- Sn3GeS2Se6 (space group P3m1), -2.4% uniaxial strain along [1-100]: r2SCAN+D3(BJ) lowest optical-branch frequency at the BZ center (negative for an imaginary mode) 15.06 1/cm
- BeCd3S2Se2 (space group No. 160): PET-OMAD-S (machine-learned potential) lowest optical-branch frequency at the BZ center (negative for an imaginary mode) 29.37 1/cm